[DFT-r2SCAN] interstitial Mo in amorphous Cu50Zr50, relaxed from the largest voids, mean over sites (remark: a learned potential made the glass): Q_B(Mo) at the TS of the lowest-E_a hop = -1.17 e, Bader volume of Mo at the transition state of the easiest hop = 23.1 Å³, magnetic moment of Mo at the easiest hop's saddle = 0.0 μ_B, distance from Mo to its nearest atom at the easiest hop's saddle = 2.49 Å
[r2SCAN on r2SCAN+rVV10 geometries] p(2×1)-O/Mo(110) (0.5 ML, threefold hollow), surface Mo atom (bonded to O and 10 Mo, and to Cl of the adsorbate; 1.1 Å below the adsorbate-free surface's top heavy atom; one of 2 alike) beside reacted AlCl3 (split into AlCl2 (on O) and Cl (on Mo)), coverage 0.89 per nm² (remark: other products may be lower): Bader effective charge of molybdenum in the ground state = 0.50 e, Q_Bader of Mo (final state, incl. core-hole charge) = 0.05 e, initial-state Mo 3d5/2 CLS range over like atoms (max − min) = 0.06 eV